First-principles data

| formula | space group | case | theory | remark | result |
|---|---|---|---|---|---|
| cubic Y₂O₃ | Ia3̄, no. 206 | Co_Y center, 6-coordinate Y site, mean Y–O bond length 2.28 Å, spin-only moments 3 μB (charge -1) and 2 μB (charge -2), charge -1 in a higher-lying local minimum | r2SCAN meta-GGA | from an extrapolated curve; such values missed their lab check | ΔE_rel at q = -2, initial geometry q = -1 1.52 eV |
| ZrSi2 | Cmcm | Pd migration by the vacancy mechanism, on Si's site, paired with a vacancy of Si, axes c < a < b | r2SCAN meta-GGA | not checked against measurements; activation energies built on it missed their lab check | in-plane migration barrier, (010) plane 1.41 eV; upper bound on the migration barrier for three-dimensional diffusion 2.26 eV; highest saddle-point energy for solute jumps, relative to the most stable solute–vacancy pair 1.41 eV |
| TiSi2 | Cmcm | V migration by the interstitial mechanism, axes a < c < b | optB86b-vdW on r²SCAN geometries | not checked against measurements | migration energy along [100] 2.25 eV; in-plane migration barrier, (010) plane 2.39 eV; upper bound on the migration barrier for three-dimensional diffusion 3.15 eV; dissolution energy of V at the rate-limiting saddle point (reference: bulk vanadium) 4.86 eV |
| IrSi | Pnma, no. 62 | solute Cd atoms, chemical-potential range limited by precipitation of the pure elements or by vacancies forming spontaneously, without other compounds as competing phases | RPBE on r²SCAN geometries | the same calculation in r2SCAN missed its lab check; this route is in doubt | equilibrium E_a for Si-vacancy-assisted diffusion from the ground-state site, Ir-rich 2.78 eV; Si-rich equilibrium activation enthalpy of diffusion via V_Si, with its most stable site as the zero of energy 6.42 eV |
| antiparallel GaSe-type InS/SnSe₂ heterobilayer (InS on top) in AbC/AccA stacking | - | anion positions in capital letters, lowest plane first, strained to remove the lattice mismatch | rev-vdW-DF2 with spin-orbit coupling | not checked against measurements | absolute Γ-point VBM position (referenced to the vacuum above) -6.144 eV; layer 1 character of the valence-band maximum (bottom layer = 1) 100 %; layer 2 character of the valence-band maximum (bottom layer = 1) 0.00 %; CB edge position (M point) vs. top vacuum level -5.459 eV; contribution of layer 1 from the bottom to the conduction band minimum 96 %; contribution of layer 2 from the bottom to the conduction band minimum 4 % |
| amorphous Ga-Zn oxide (Ga:Zn = 5:1) | - | O atom (bonded to 3 Ga; 2.85 Å from the defect) at an O vacancy (charge +2; the missing O was bonded to 3 Ga; nearest metals Ga at 2.2 Å, Ga at 2.3 Å, Ga at 2.4 Å, Ga at 2.9 Å and Ga at 3.3 Å) | r2SCAN meta-GGA | not checked against measurements; a learned potential made the glass; without the cell's charged background, about 0.2 eV higher per unit of positive charge; with the core hole its sign may differ | initial-state ΔBE(O 1s) vs. the O mean in the defect-free film 0.00 eV; ΔE_B(O 1s, initial state) with respect to the same site in the defect-free cell 0.31 eV |
| sapphire (Al₂O₃) | - | (Zn_Al + C_Al) complex, charge +2, spin 1, about C1 symmetry, nucleus: O with 3 Al at 1.86 to 2.06 Å, 2.73 Å from the atom with the most spin | r²SCAN on HSE06 geometries | - | quadrupolar coupling constant χ of oxygen-17 -10.6 MHz; net unpaired spin inside the atomic Voronoi polyhedron 0.676 electrons |
| Mn in place of one Ru atom 2.3 Å below the stepped Ru(10-15) surface | - | - | rev-vdW-DF2 | its moment differs between functionals, so its structure may too | change in the total magnetic moment of the slab 0.9 μ_B |
| gas-phase DEA of Mg(OH)(acac) giving the Mg(OH)⁻ anion and a neutral acac radical | - | acac: acetylacetonato | ωB97M-V//ωB97X-D3(BJ) | not checked against measurements | thermochemical threshold at 0 K 4.01 eV |
| hexagonal La₂O₃ | P3̄m1, no. 164 | Bi_La center | HSE06 hybrid DFT | this charge state isn't settled | d_NN(Bi–O) at q = -2 2.36 angstrom; off-center displacement of Bi (charge state -2) 0.26 angstrom |
| monoclinic HfO₂ | P2₁/c, no. 14 | (Sc_Hf + Sc_Hf) complex, charge -1, spin 1/2, about C1 symmetry, nucleus: Hf with 7 O at 2.04 to 2.23 Å, 2.21 Å from the atom with the most spin | r²SCAN on HSE06 geometries | this charge is never the stable one; the isotropic part lacks core polarization | A_iso(¹⁷⁷Hf) -16.2 MHz; axial part (A∥ − A_iso)/2 of the ¹⁷⁷Hf hyperfine tensor -0.65 MHz |
| bare GaP(110) | - | etch step (*Br)(*P)GaBr2 → the surface without it + GaBr3(g) (GaBr3 leaving; once the site has reacted with 3 Br2), 1.25 nm² cell | RPBE//r²SCAN+rVV10 | not checked against measurements | net reaction energy after product desorption -0.34 eV |
| otherwise H-terminated Si(001)-2×1 | - | band of the umbrella of GeH3 bonded to Ge (one mode per cell) at the reacting site after the step GeH4(g) → GeH3* + H* (at the two atoms of one dimer (bare Si and bare Ge)), simulation cell of 2.4 nm² | rev-vdW-DF2 | not checked against measurements; the product may have lower forms | out-of-plane IR intensity per cell 110 km/mol |
| ferroelectric o-phase (Pca21) Hf₀.₅Zr₀.₅O₂ (001) layer between two grounded W (110) contacts | - | 8 cation planes thick, ordered alloy, bcc W strained to fit the film, abrupt single-domain model, polarization counted from cubic fluorite, with Mg in place of all the outermost cations and 1 O removed for each outermost cation at its top interface, polarized toward the top interface, planes counted from the interface that the polarization points away from | r²SCAN+rVV10 | not checked against measurements; the film became distorted at an interface | mean Bader charge per cation in cation plane 7 2.65 e; mean Bader charge per cation in cation plane 8 1.70 e |
| zinc blende ZnS | F4̄3m, no. 216 | Bi_Zn center | HSE06 hybrid DFT | this charge state isn't settled | d_NN(Bi–S) at q = +2 2.57 angstrom; off-center displacement of Bi (charge state +2) 0.04 angstrom |
| (101) surface of α-cristobalite SiO₂ with 4.9 Q³ silanols per nm² | - | reaction O-SiHMe2* + H2O → O-SiMe2(OH)* + H2 (co-reactant's ligand exchange; following O-H* + SiH2Me2 → O-SiHMe2* + H2; the grafted Si is bonded to one O of the surface), simulation cell of area 1.63 nm² | transition-state theory on HSE06-D3(BJ)//r²SCAN+rVV10 | r2SCAN+rVV10 missed its lab check on barriers | lg(r/s⁻¹) per vacant site for reaction from the gas phase at 100 °C and 1 Torr -11.0; lg(r/s⁻¹) per vacant site for reaction from the gas phase at 200 °C and 1 Torr -8.7; lg(r/s⁻¹) per vacant site for reaction from the gas phase at 300 °C and 1 Torr -7.2; lg(r/s⁻¹) per vacant site for reaction from the gas phase at 400 °C and 1 Torr -6.2; lg(k/s⁻¹) for passage over the barrier from the adsorbed state at 100 °C -8.8; lg(k/s⁻¹) for passage over the barrier from the adsorbed state at 200 °C -4.9 |
| amorphous oxide with a metal composition of In:Ga:Zn = 2:3:1 | - | O atom (bonded to 3 In and 1 Ga at 1.92 to 2.63 Å), pristine, quenched model 4 | r2SCAN meta-GGA | such values missed their lab check; a learned potential made the glass | ¹⁷O QCC (C_Q) 2.49 MHz; η_Q 0.74 |
| GaN (P63mc) with P on 6.25% of the N sites (2.7×10²¹ cm⁻³) | - | periodic array of neutral dopants, at the undoped r2SCAN lattice, no spin-orbit coupling | r2SCAN meta-GGA | not checked against measurements | cell volume times rms matrix element of the dopant potential between conduction states separated by 0.61 Å⁻¹ and lying 1.21 eV from the band edge 35 eV Å³ |
| (CH₃)₃CNH₂(ad) → (CH₃)₃CNH(ad) + H(ad) on EtCp/Mo(110) (EtCp precoverage 2.3 × 10¹⁴ cm⁻²) | - | A = 1.75 nm² | r²SCAN+rVV10//rev-vdW-DF2 | the same calculation in rev-vdW-DF2 missed its lab check on clean surfaces' barriers; any barrier to entering the layer is left out | E_TS relative to the gas-phase reactant -0.08 eV |
| amorphous oxide with a metal composition of In:Ga:Zn = 1:4:1 | - | Ga atom (bonded to 4 O; 3.64 Å from the defect) at interstitial H (charge +1; as a hydroxyl; nearest metals Ga at 2.4 Å, Zn at 2.5 Å, In at 2.6 Å, In at 2.8 Å and Zn at 3.4 Å) | r2SCAN meta-GGA | not checked against measurements; a learned potential made the glass; without the cell's charged background, about 0.2 eV higher per unit of positive charge; with the core hole its sign may differ | initial-state ΔBE(Ga 1s) vs. the Ga mean in the defect-free film 0.51 eV; ΔE_B(Ga 1s, initial state) with respect to the same site in the defect-free cell 0.11 eV |
| amorphous Ga-Zn-O with Ga:Zn = 1:1 | - | Ga atom (bonded to 4 O; 3.54 Å from the defect) at interstitial H (charge +1; as a hydroxyl; nearest metals Ga at 2.4 Å, Zn at 2.4 Å, Ga at 3.0 Å, Zn at 3.1 Å and Zn at 3.5 Å) | r2SCAN meta-GGA | not checked against measurements; a learned potential made the glass; without the cell's charged background, about 0.2 eV higher per unit of positive charge; with the core hole its sign may differ | initial-state ΔBE(Ga 1s) vs. the Ga mean in the defect-free film -0.05 eV; ΔE_B(Ga 1s, initial state) with respect to the same site in the defect-free cell -0.11 eV |
| heavily doped InGaZnO₄ (R3m) in which 1.4×10²¹ tantalum atoms per cm³ replace 11.1% of the gallium atoms | - | crystalline, Ga and Zn in distinct layers, ordered neutral dopants, lattice constants fixed at pristine r2SCAN values, dopant site symmetry m, SOC neglected | r2SCAN meta-GGA | not checked against measurements; another form is close in energy, and other methods may prefer it | E_F − E_C 1.800 eV |
| rock salt Al0.75Sc0.25N with As on 8.33% of the anion sites | - | stress-free, one quasi-random Al36Sc12N44As4 cell | GGA-PBEsol | not checked against measurements | cell length a 4.326 angstrom |
| Al₃Ti | I4/mmm, no. 139 | freestanding 3.21 nm thick membrane with (001) surface orientation, made, D0₂₂ structure, 15 atomic layers, Al-terminated on both faces, 300 K, current along [010], projected on atomic spheres | r2SCAN meta-GGA | - | fraction of the ballistic conductance carried by surface states (more than 75% of their weight within 5 Å of the surface) 5 % |